Computed values

aqueous Si-O scission with F⁻ as the etching species (SiF3-OSiF3 cluster for SiO2), associative attack at 1 molar etchant, with 3 more water molecules included explicitly
functional: r2SCAN-D4/SMD//B3LYP-D4
remark: this method missed its lab check
ΔG(INT1, adduct) at 25 °C relative to separated reactants: -50.4 kJ mol⁻¹
G_rel(TS2) at 25 °C (Si–O bond making, isolated reactants = 0): -38.7 kJ mol⁻¹
G(INT2, adduct) − G(separated reactants) at 25 °C: -64.2 kJ mol⁻¹
ΔG‡(TS3) relative to separated reactants (Si–O scission + 3 H transfers, 25 °C): -30.1 kJ mol⁻¹
G(product complex) − G(separated reactants) at 25 °C: -53.2 kJ mol⁻¹